Calculated properties

[HSE06] MgCdZn2S4 (P3m1), 2 + 2 superlattice: calculated Eg = 2.79 eV
[HSE06] AlVSe₄ (P2/m, No. 10): calculated Eg = 0.00 eV
[r2SCAN] NaBiTeSe (P3m1, No. 156), 1 + 1 superlattice: calculated Eg = 1.38 eV
[HSE06] WSSe, sheet: calculated Eg = 2.40 eV